r2SCAN gives InAl2As3 [P3m1] a theoretical band gap of 1.38 eV.
r2SCAN gives ordered ZnS0.5Se0.5 [P3m1] a theoretical band gap of 2.09 eV.
LDA gives AgInClBr [Amm2] (ε_[100] = -1.5%, uniaxial) a theoretical band gap of 0.86 eV.
HSE06@PBE predicts that CdZn2SSe2 [Cm] (ε_[100] = +0.5%, uniaxial) has a theoretical band gap of 1.85 eV.
PBEsol predicts that AuCdSb3 [I4mm] has a theoretical band gap of 0.00 eV.
LAK gives Ru2Si [P63/mmc] (at 3 GPa) a theoretical band gap of 0.00 eV.
PW91 gives Mn3S4 [Fd-3m] (+3.6% biaxial strain in the (111) plane) a theoretical band gap of 0.00 eV.
LDA predicts that LiLu2Pt [Fm-3m] (+1.6% strain along the [001] axis, no transverse cell relaxation) has a theoretical band gap of 0.00 eV.